1. PbHgO2 (R-3m): r2SCAN+rVV10 formation energy -0.77 eV per atom
2. RaThBr6 (Pc): r2SCAN+rVV10 formation energy -2.12 eV per atom
3. RbK2OI (P4/mmm): r²SCAN formation energy -1.39 eV per atom
4. U2Fe2Sn (P4/mbm), spin-paired calculation: r²SCAN formation energy 0.10 eV per atom
5. Tl3B3S10 (P-1): r²SCAN formation energy -0.43 eV per atom
6. Cu2SO4 (Fddd): PBE formation energy -0.85 eV per atom; vs measured: formation enthalpy = -179.6 kcal/mol (298 K)
7. KRu4P4 (Cmmm), spin-paired calculation: r2SCAN+rVV10 formation energy -0.50 eV per atom
8. Ti7Ag4 (I4/mmm): r²SCAN formation energy -0.03 eV per atom
9. LaIr2As2 (P4/nmm): r²SCAN formation energy -0.89 eV per atom
10. CsPb3O6 (C2/m): r²SCAN formation energy -1.09 eV per atom
11. Zr2B (P63/mmc): r²SCAN formation energy -0.50 eV per atom
12. Ta6InGa (Pm-3): r²SCAN formation energy -0.01 eV per atom
13. CaAl2Si2-type BaCd2As2: r²SCAN formation energy -0.81 eV per atom
14. CuPtF6 (I4/m): r²SCAN formation energy -1.61 eV per atom
15. Mn2FeCrO6 (R3): r²SCAN formation energy -2.03 eV per atom
16. vacancy-ordered double perovskite Rb2TeCl6: PBE formation energy -1.32 eV per atom; vs measured: formation enthalpy = -1237 kJ/mol (single crystal, 298 K)
17. LiF3 (P6222), spin-paired calculation: PBE formation energy -1.41 eV per atom
18. Li2MgO2 (P21/c): r²SCAN formation energy -2.25 eV per atom
19. RbFe2P2 (I4/mmm), spin-paired calculation: r2SCAN+rVV10 formation energy -0.39 eV per atom
20. ThMn2Zn2 (I4/mmm): r²SCAN formation energy -0.15 eV per atom
21. CsAc2CuSe4 (P21/m): r2SCAN+rVV10 formation energy -1.74 eV per atom
22. NbMoO3Cl5 (Cm): r2SCAN+rVV10 formation energy -1.77 eV per atom
23. Mn3Rh4Al (P4/mmm): r²SCAN formation energy -0.63 eV per atom
24. NiSnTe2 (R-3m): LDA formation energy -0.14 eV per atom
25. Cd2SI2 (P3m1): r2SCAN+D3 formation energy -0.65 eV per atom
26. Ba2HgBi2 (Ibam): r2SCAN+rVV10 formation energy -0.91 eV per atom
27. RbTaF6 (Fm-3m): r2SCAN0 formation energy -3.58 eV per atom
28. AgPN2 (I-42d): r²SCAN formation energy -0.13 eV per atom
29. Bi3GaTe3Cl6 (P31m), spin-paired calculation: r2SCAN+D4 formation energy -0.90 eV per atom
30. KNaC2 (P63/mmc): r²SCAN formation energy 0.14 eV per atom
31. NiRhZn2 (Fm-3m): r²SCAN formation energy -0.37 eV per atom
32. AgInF4 (C2/c): r²SCAN formation energy -2.23 eV per atom